DFT results

HSE12s run on ZrTiRu intermetallic [I4mm, no. 107] finished: near-Fermi-level density of states (DOS, window half-width ≈ 0.2 eV) = 0.771 states/eV per atom, mean carrier speed at the Fermi energy = 3.540 10⁵ m/s